Simulation summary

compound; symmetry; system; functional; computed minimum direct band gap [eV]
monoclinic Ta₄Pb₃Ba₃S₁₆; No. 12; -; DFT-PBEsol; 1.797
orthorhombic magnesium sulfate; No. 63; under biaxial strain of -1% in the (001) plane; rev-vdW-DF2; 5.893